Calculated properties

Crystal	Space group	System	Method	Remark	Defect formation energy [eV]
SrCaMnSe3	Cmcm	neutral V_Se defect (6-fold site), 36-atom simulation cell, with respect to the elemental phases	DFT-PBEsol	not the ground state	4.0